Computed values

formula  case  theory  remark  ⁹¹Zr nuclear quadrupole coupling constant (NQCC) [MHz]  atomic spin population (Voronoi partitioning) [electrons]
monoclinic zirconium oxide  (N_O–Hf_Zr) defect complex, charge 0, spin 1/2, on the O site with 3 Zr at a mean 2.09 Å, about C1 symmetry, nucleus: Zr with 6 O at 2.04 to 2.27 Å and 1 N at 2.20 Å, 2.2 Å from the atom with the most spin  r2SCAN on HSE06 geometries  this charge is never the stable one  -28.4  -0.009